Simulation summary

Task: estimate the DFT (PBEsol) result for an isolated Ir adatom on Ir(111) with in-surface Sn at a concentration of 1/4 ML (remark: not checked against measurements; the added element's arrangement is assumed).
Answer: adatom migration barrier for hopping in the most favourable direction 0.625 eV and adatom–surface atom exchange barrier, Eex 0.725 eV

Task: estimate the LAK on r²SCAN geometries result for a Zn atom (bonded to 5 O at 1.93 to 2.21 Å) in In-Ga-Zn oxide (amorphous, 2:2:1 metal atomic ratio) (no defects, quench #4) (remark: such values missed their lab check; a learned potential made the glass).
Answer: C_Q(⁶⁷Zn) -19.5 MHz